| compound | symmetry | method | reflectance at 450 nm [%] | reflectance at 550 nm [%] | reflectance at 633 nm [%] | reflectance at 650 nm [%] |
|---|---|---|---|---|---|---|
| orthorhombic V<sub>12</sub>RuGe<sub>3</sub> | Pmmm, no. 47 | DFT (r2SCAN) | 59 | 62 | 63 | 64 |
| RuAu5Zn6 | Cmmm | DFT (r2SCAN) | 56 | 56 | 62 | 64 |
| monoclinic Sr<sub>2</sub>Ir<sub>2</sub>Ge<sub>2</sub>B | C2/m, no. 12 | DFT (r2SCAN) | 39 | 39 | 38 | 39 |
| trigonal ZnGa<sub>8</sub>Al<sub>6</sub> | P-3, no. 147 | DFT (r2SCAN) | 81 | 82 | 83 | 83 |
| orthorhombic NbBi | Pmma, no. 51 | r²SCAN+rVV10 | 51 | 55 | 56 | 55 |
| Ag2BrF2 | Immm | DFT (r2SCAN) | 27 | 50 | 56 | 56 |
| tetragonal Pd<sub>9</sub>AuBi<sub>2</sub> | P4/mmm, no. 123 | DFT (r2SCAN) | 63 | 67 | 65 | 65 |
| hexagonal CaLa<sub>5</sub>Al<sub>3</sub> | P6<sub>3</sub>/mcm, no. 193 | DFT (r2SCAN) | 61 | 61 | 62 | 62 |
| monoclinic Sc<sub>3</sub>Hf<sub>2</sub>N<sub>4</sub> | C2/m, no. 12 | DFT (r2SCAN) | 42 | 50 | 49 | 48 |
| Ag2Au3Ga2 | C2/m | DFT (r2SCAN) | 69 | 73 | 76 | 76 |
| tetragonal WPt<sub>5</sub>Zn<sub>4</sub> | P4/mmm, no. 123 | DFT (r2SCAN) | 55 | 62 | 66 | 66 |
| CuTiS2 | R3m | DFT (r2SCAN) | 34 | 34 | 40 | 41 |